Computed values

Formula; Symmetry; Case; Theory; Remark; Result
SiH3SiH2 adsorbed on the Si-terminated Mo3Si(110) surface pre-covered by 5.9 O nm⁻²; -; 1.35 nm² cell; optB88-vdW//rev-vdW-DF2; "the same calculation in rev-vdW-DF2 missed its lab check on clean surfaces; the layer rearranges into a higher form than its reference, and a lower one may exist; an adsorbate has partly split"; "formation energy (against SiH4(g) and H2(g)) -1.35 eV; change in adsorption energy from the clean surface (positive if weaker) 0.30 eV"
t-phase (P42/nmc) Hf0.5Zr0.5O2(100) capacitor with shorted top and bottom Rh(110) electrodes; -; 8 cation planes thick, ordered alloy, clamped to the polar phase's lattice, pseudocubic indices, fourfold axis in the plane along the polar phase's long axis, fcc Rh strained to fit the film, abrupt single-domain model, planes counted from an interface, mean of both sides; r2SCAN+rVV10; "not checked against measurements; the film didn't stay uniform, so its phase and any polarization are only the starting ones"; "mean cation Bader charge in cation plane 1 2.53 e; mean cation Bader charge in cation plane 2 2.67 e; mean cation Bader charge in cation plane 3 2.67 e; mean cation Bader charge in cation plane 4 2.67 e"
non-crystalline In–Ga–Zn oxide with [In]:[Ga]:[Zn] = 2:1:3; -; "O atom (bonded to 2 In, 1 Ga and 1 Zn; 3.15 Å from the defect) at an O vacancy (charge +2; the missing O was bonded to 1 In, 1 Ga and 2 Zn; nearest metals Zn at 2.2 Å, Ga at 2.3 Å, Zn at 2.4 Å, In at 2.6 Å and Zn at 3.4 Å)"; HSE06 on r2SCAN geometries; "such values missed their lab check; a learned potential made the glass"; quadrupole coupling C_Q of ¹⁷O 2.76 MHz
amorphous In-Zn-O with In:Zn = 1:3; -; O atom (bonded to 2 In and 2 Zn at 1.95 to 2.27 Å), defect-free, quenched sample 6; r2SCAN with semicore states; "such values missed their lab check; a learned potential made the glass"; quadrupole coupling C_Q of ¹⁷O 2.59 MHz
bare wurtzite ZnO(10-10); -; reaction H2 → H* + H* (dissociative adsorption), 1.34 nm² cell; r2SCAN+rVV10; a product with both H on O may be much lower; change in the cell's outward dipole (with the products adsorbed, from the surface before the step) 0.00 e Å
the reaction Ni(acac)2* → Ni(acac)* + acac* on Al/Ni-terminated NiAl(110) precovered with 1.2 acac per nm²; -; 1.64 nm² cell, acac: acetylacetonate; RPBE//rev-vdW-DF2; "the barrier may be far too high, as the path may not begin at the reactant's lowest pose; the path may rise further; only an estimate, as no saddle converged; the reactant is unbound in this method, so this means little; the top lies below the separated reactants or products"; activation barrier from the adsorbed reactant -0.44 eV
interstitial H in amorphous In-Ga-Zn-O with an In:Ga:Zn atomic ratio of 1:4:1; -; 174-atom sample no. 7; HISS + transition-state theory with r2SCAN prefactors; "a learned potential made the glass; the activation energy is too high, to judge by measurements"; log10 of the diffusivity's Arrhenius prefactor in cm²/s (charge +1, 100 to 400 °C) -1.7
beta-gallium oxide; -; technetium dopant on a gallium site, charge +3, spin 1/2, on the Ga site with 4 O at a mean 1.84 Å, about Cs symmetry, nucleus: Ga with 6 O at 1.91 to 2.20 Å, 3.49 Å from the atom with the most spin, mean of 2 alike; DD-PBE0 on HSE06 geometries; the isotropic part lacks core polarization; "isotropic ⁶⁹Ga hyperfine coupling a 2.16 MHz; axial ⁶⁹Ga hyperfine coupling b (A∥ = a + 2b) 0.45 MHz"
N2H4 on the (321) surface of molybdenum precovered with 3.0 (CH3)3CN species per nm²; -; 1.67 nm² cell; rev-vdW-DF2; "the layer has a lower arrangement that the search missed; the search may have missed a lower arrangement of the layer"; "shortest bond from adsorbate N to surface Mo 2.29 Å; longest N-H bond length within the adsorbate 1.04 Å; N-N bond length within the adsorbate 1.46 Å"
α-cristobalite SiO2(101) with 4.9 single silanols per nm²; -; band of the Si-O stretch of OH bonded to Hf and Si (one mode per cell) at the reacting site after the step O-H* + HfBr4 → O-HfBr3* + HBr, 1.6 nm² cell; PBEsol; the product may have lower forms; mean length of the stretching bonds 1.687 Å
β-Si3N4(0001) with a NH2 coverage of 6.0 nm⁻² and a NH coverage of 6.0 nm⁻²; -; etch step (*N)2(*NH)SiF + HF(g) → (*N)2SiF2···*NH2 (HF adding across the Si-N back bond (to *NH)), 1.50 nm² cell; r2SCAN+rVV10; -; "zero-point correction to the activation barrier (from the adsorbed state) 0.04 eV; zero-point correction to the transition-state energy (relative to the separated reactants) 0.09 eV; zero-point correction to the adsorption energy before reaction 0.05 eV; zero-point correction to the reaction energy (from the separated reactants to the product) 0.14 eV"
amorphous Ga-Zn oxide (Ga:Zn = 5:1); -; "Ga atom (with a share of the trapped electrons; neighbours O at 1.93, 1.95 and 1.97 Å; nearest metal Zn at 2.60 Å; 1.29 Å from the defect) at an O vacancy (charge 0; the missing O was bonded to 2 Ga and 1 Zn; nearest metals Ga at 1.3 Å, Zn at 1.8 Å, Ga at 2.4 Å, Ga at 2.9 Å and Zn at 3.5 Å)"; HSE06 ΔSCF on r2SCAN geometries; "not checked against measurements; a learned potential made the glass"; core-level Ga 2p binding-energy shift (relative to its element's mean in the defect-free film) -0.77 eV
[Mo(HPO4)(H2O)5]+ in aqueous media; -; "octahedral, quartet, ligand bound by 1 phosphoryl O, protonated at phosphoryl O; ligand, in any protonation state: phosphate"; ωB97M-V/SMD//B3LYP-D4 with no outer waters; -; "intrinsic atomic orbital charge on Mo 1.53 e; intrinsic atomic orbital charge on the HPO4 ligand -1.39 e; mean intrinsic atomic orbital charge per water ligand 0.17 e; intrinsic atomic orbital charge on the most positive H 0.448 e; spin population on Mo 2.86"
Pca2₁ ZrO2 with La on 6.25% and Ta on 6.25% of the cation sites; -; (001) film at -2% biaxial strain, one quasi-random Zr28La2Ta2O64 cell, lowest unconstrained path found for polarization reversal in 32 formula units; HSE06 on r2SCAN+rVV10 geometries; not checked against measurements; switching barrier 17.2 meV per formula unit
zircon-type HfSiO4; -; tin at the hafnium position (Sn_{Hf}), net spin 1 μB at charge +1 and 0 μB at charge 0; HSE06; -; "transition level above valence band (+1/0) 0.06 eV; transition level below conduction band (+1/0) 7.18 eV"
wurtzite GaN; P63mc; Fe on Ga's site next to interstitial Li, in its lowest form at each charge; HSE06; not checked against measurements; "relaxation volume (charge 0) 7.2 Å³; slope of the formation energy with tensile biaxial strain in the (001) plane (charge 0) -132 meV/%; slope of the formation energy with tensile strain under uniaxial stress along [100] (charge 0, minimum over orientations) -59 meV/%; slope of the formation energy with tensile strain under uniaxial stress along [100] (charge 0, maximum over orientations) -38 meV/%"
aqueous cleavage of the Si-P bond of SiH2(OH)-PH2 (a cluster model of phosphorus-doped silicon) by HF2⁻ with NH4⁺; -; 3 further explicit waters, etchant at 1 mol/L, its parts already together, associative path; LC-ωPBE-D3(BJ)/SMD//B3LYP-D4; "this method missed its lab check; the change with temperature is unreliable"; log10 of the Eyring rate per bond in s⁻¹ (80 °C, 1 mol/L of preassociated etchant) 3.2
splitting of SiF2CH3* into CH3* and SiF2* on the silicon-terminated (021) face of ZrSi2 (c the shortest axis, b the longest); -; -; rev-vdW-DF2; not checked against measurements; reaction energy (each species adsorbed separately) -0.19 eV
V_N near the HfO2/GaN(0001) interface; -; 1.5 Å into the GaN from interface 1, the Ga face, (0001), of GaN against HfO2; HSE06; "one site in one model; one charge is only metastable; this method missed its lab check"; "transition level above valence band of GaN (-1/-2) 3.83 eV; transition level above valence band of GaN (-1/-3) 3.79 eV; transition level above valence band of GaN (-2/-3) 3.75 eV"
Si3H8* + Cl* -> SiH3SiH2SiH2* + HCl* on Si/Ti-terminated C54 TiSi2 (131) (lattice parameters a < b < c); -; -; harmonic transition-state theory on r2SCAN+rVV10//rev-vdW-DF2; "the same calculation in rev-vdW-DF2 missed its lab check on barriers; close to its periodic image, so may depend on the cell's size; a reactant or product has no intact minimum"; "log10 of the forward rate constant in s⁻¹ (200 °C, per site at unit coverages) -10.6; log10 of the forward rate constant in s⁻¹ (300 °C, per site at unit coverages) -6.5; log10 of the forward rate constant in s⁻¹ (400 °C, per site at unit coverages) -3.6"
pristine W(100); -; one impact of a neutral 25 eV He atom, incident along the normal, on a line that passes 1.16 Å from W at the top and 1.63 Å from W at the top, slab at 0 K, depths below the host's highest atom, negative above it; r2SCAN molecular dynamics; one trajectory, not a mean; "gain in potential energy (at 0.4 fs) 0.04 eV; gain in potential energy (at 2.3 fs) 0.17 eV; gain in potential energy (at 4.1 fs) 0.51 eV; gain in potential energy (at 6 fs) 1.50 eV; gain in potential energy (at 8 fs) 5.89 eV; gain in potential energy (at 10.3 fs) 9.74 eV"
decomposition of surface-bound IrF6 to surface-bound IrF5 and F on Ir(211) with 7.3 coadsorbed CO per nm²; -; 1.09 nm² cell; RPBE//rev-vdW-DF2; "the layer has a lower arrangement that the search missed; the barrier may be too high, as the path starts above the reactants' lowest state; the layer rearranges into a higher form than its reference, and a lower one may exist; it binds differently on the clean surface"; energy of the transition state less that on the clean surface, both relative to the gas 1.88 eV
amorphous In-Ga-O with In:Ga = 1:5; -; "Ga atom (bonded to 5 O; 3.56 Å from the defect) at an O vacancy holding two H (charge 0; as two H on metals; the missing O was bonded to 3 Ga; nearest metals Ga at 1.9 Å, Ga at 1.9 Å, Ga at 2.1 Å, Ga at 3.1 Å and Ga at 3.6 Å)"; LAK on r2SCAN geometries; "such values missed their lab check; a learned potential made the glass"; quadrupole coupling C_Q of ⁷¹Ga 23.1 MHz
cubic CoSi2; Fm-3m; cleavage fracture on a (111) plane decorated with P_Si substitutional defects, fluorite-type structure, 2.05 P per nm² or 1 per 4 primitive cells of the plane, neutral cell, cut between atomic planes 1.53 Å apart, with Si outermost on both sides; PBEsol on rescaled r2SCAN geometries; not checked against measurements; "change in the rigid work of separation per P atom (from the pure crystal's) -0.84 eV; peak traction (in rigid separation, estimated at r2SCAN's peak opening) 27.9 GPa; relative change in the peak traction (from the pure crystal's, estimated at r2SCAN's peak opening) -4.2 %"